(100) surface of β-ZrF4 with one ZrF4 unit added, reaction Zr* + 4 F* + 4 Hhfac(g) → Zr(hfac)4(g) + 4 HF(g) at the added Zr atom (originally bonded to 6 F), simulation cell with a 1.54 nm² cross-section parallel to the surface / rev-vdW-DF2//r2SCAN+rVV10 (remark: r2SCAN+rVV10 missed its lab check on which materials etch) / overall reaction energy per atom removed 1.14 eV
α-AlF3(01-12) + 1 AlF3, reaction Al* + 3 F* + 3 Hhfac(g) → Al(hfac)3(g) + 3 HF(g) at the added Al atom (originally bonded to 5 F), simulation cell with a 1.92 nm² cross-section parallel to the surface / ωB97M-V//r2SCAN+rVV10 (remark: r2SCAN+rVV10 missed its lab check on which materials etch) / overall reaction energy per atom removed 1.73 eV